First-principles data

Within PW91, WC-type molybdenum monocarbide (+2.25% shear strain between [1-100] and [11-20]) is found to have a calculated E_gap of 0.00 eV. When unstrained MoC (NaCl type, Fm-3m) is measured, the band gap is 0 eV (a metal, no gap).